DFT results

crystal	system	method	remark	core-electron binding energy shift ΔCEBE of In 3d from the In mean in the defect-free film [eV]
non-crystalline InGaZnO4	In atom (neighbours O at 2.05, 2.06, 2.13 and 2.39 Å; H at 1.91 Å; nearest metal Zn at 3.17 Å; 1.86 Å from the defect) at an O vacancy holding one H (charge +1; as H on metal; the missing O was bonded to 3 In and 1 Ga; nearest metals In at 1.9 Å, In at 2.1 Å, Ga at 2.4 Å, In at 2.4 Å and Ga at 3.3 Å)	LAK ΔSCF on r²SCAN geometries	not checked against measurements; a learned potential made the glass; includes a lasting rearrangement of the glass; without the cell's charged background, about 0.2 eV higher per unit of positive charge	0.27